Simulation summary

Q: What does GGA-PBEsol give for Zr6PdIn in Pm-3?
A: The lowest zone-center optical phonon frequency (negative if imaginary) is 100.5 cm-1, the electron-phonon coupling constant λ is 0.777 and the electron MFP at 300 K is 2.164 nm.